Simulation summary

ωB97M-V/SMD//B3LYP-D4 run on cleavage of the Si-N bond in Si(OH)F2-NHSiH3 (a Si3N4 model cluster) by aqueous F⁻, microsolvated by 3 extra waters, 1 mol/L etchant, associative route (remark: this method missed its lab check; the change with temperature is unreliable; ωB97M-V's Si-N barriers are far below those from measured etch rates) finished: Gibbs energy of activation at 80 °C taken as the largest increase from the reactants or any preceding minimum on or off the reaction path = 61.2 kJ/mol, per-bond log10 TST rate (rate in s⁻¹) for 1 M etchant at T = 80 °C = 3.8
ωB97M-V/SMD//B3LYP-D4 run on aqueous cleavage of the Si-O bond of Si(CH3)3-OSi(CH3)2(OSi(CH3)3) by acid hydrolysis with H3O⁺, direct mechanism with no adduct intermediate, 3 additional explicit waters, etchant concentration 1 mol/L (remark: this method missed its lab check; the change with temperature is unreliable; probably too high, as the hydronium must stay beside the bond) finished: overall free-energy barrier ΔG‡ (80 °C, largest climb from the reactants or any earlier minimum) = 93.1 kJ/mol, per-bond log10 TST rate (rate in s⁻¹) for 1 M etchant at T = 80 °C = -0.9, overall free-energy barrier ΔG‡ (160 °C, largest climb from the reactants or any earlier minimum) = 105.8 kJ/mol, per-bond log10 TST rate (rate in s⁻¹) for 1 M etchant at T = 160 °C = 0.2
ωB97M-V/SMD//B3LYP-D4 run on aqueous cleavage of the Si-O bond of Si(OPO(OH)2)(OSiH3)2-OSiH3 (a cluster model of SiO2) by H3PO4, microsolvated by 3 extra waters, 1 mol/L etchant, associative route (remark: this method missed its lab check; the change with temperature is unreliable) finished: overall free-energy barrier ΔG‡ (80 °C, largest climb from the reactants or any earlier minimum) = 50.0 kJ/mol, per-bond log10 TST rate (rate in s⁻¹) for 1 M etchant at T = 80 °C = 5.5, overall free-energy barrier ΔG‡ (160 °C, largest climb from the reactants or any earlier minimum) = 69.4 kJ/mol, per-bond log10 TST rate (rate in s⁻¹) for 1 M etchant at T = 160 °C = 4.6
ωB97M-V/SMD//B3LYP-D4 run on the aqueous cleavage of the Si-Cl bond of Si(OSiH3)2(OH)-Cl (a cluster model of SiO2 with leftover Cl) by HF, 3 further explicit waters, etchant at 1 mol/L, associative path (remark: this method missed its lab check; the change with temperature is unreliable) finished: overall free-energy barrier ΔG‡ (80 °C, largest climb from the reactants or any earlier minimum) = 56.0 kJ/mol, per-bond log10 TST rate (rate in s⁻¹) for 1 M etchant at T = 80 °C = 4.6
ωB97M-V/SMD//B3LYP-D4 run on Sn-O bond breaking (Sn-oxo resist model cluster: Sn(OH)3-OSn(OH)2CH3, reagent: H3PO4, solvent: water), 3 additional explicit water molecules, 1 M etchant, pathway in which the metal first binds the incoming group (remark: this method missed its lab check; the change with temperature is unreliable; rough, as its top isn't a saddle; the metal has fewer neighbors than in many solids, so may react far more easily than its film; the metal may hold too few waters; ωB97M-V's barriers on metals are below measured ones; forms with a further bridge, which can be much lower, were left out) finished: overall free-energy barrier ΔG‡ (80 °C, largest climb from the reactants or any earlier minimum) = 52.6 kJ/mol, per-bond log10 TST rate (rate in s⁻¹) for 1 M etchant at T = 80 °C = 5.1, overall free-energy barrier ΔG‡ (160 °C, largest climb from the reactants or any earlier minimum) = 53.4 kJ/mol, per-bond log10 TST rate (rate in s⁻¹) for 1 M etchant at T = 160 °C = 6.5
ωB97M-V/SMD//B3LYP-D4 run on aqueous-phase oxidation of SiH2(OH)-SiH2F (a model cluster for silicon) by HO2⁻ at the Si-Si bond, stepwise oxidation mechanism, 3 additional explicit waters, etchant concentration 1 mol/L (remark: this method missed its lab check; the change with temperature is unreliable) finished: overall free-energy barrier ΔG‡ (80 °C, largest climb from the reactants or any earlier minimum) = 27.8 kJ/mol, per-bond log10 TST rate (rate in s⁻¹) for 1 M etchant at T = 80 °C = 8.8
ωB97M-V/SMD//B3LYP-D4 run on the aqueous oxidation of the Ga-P bond of Ga(OH)2(H2O)-PH2 (a cluster model of GaP) by HO2⁻, 3 further explicit waters, etchant at 1 mol/L, multistep oxidation (remark: this method missed its lab check; the change with temperature is unreliable; B3LYP-D4 and ωB97M-V disagree, so the saddle may be misplaced; probably too high, as this functional overestimates saddles with a long O-O bond; the metal has fewer neighbors than in many solids, so may react far more easily than its film; the metal may hold too few waters; ωB97M-V's barriers on metals are below measured ones) finished: overall free-energy barrier ΔG‡ (80 °C, largest climb from the reactants or any earlier minimum) = 105.6 kJ/mol, per-bond log10 TST rate (rate in s⁻¹) for 1 M etchant at T = 80 °C = -2.8
ωB97M-V/SMD//B3LYP-D4 run on OH⁻-mediated Hf–O bond scission in the HfO2 model cluster Hf(OH)3-OHf(OH)3 in water, 3 additional explicit water molecules, 1 M etchant, hydrolysis (remark: this method missed its lab check; the change with temperature is unreliable; the metal has fewer neighbors than in many solids, so may react far more easily than its film; the metal may hold too few waters; ωB97M-V's barriers on metals are below measured ones; forms with a further bridge, which can be much lower, were left out) finished: overall free-energy barrier ΔG‡ (80 °C, largest climb from the reactants or any earlier minimum) = 56.5 kJ/mol, per-bond log10 TST rate (rate in s⁻¹) for 1 M etchant at T = 80 °C = 4.5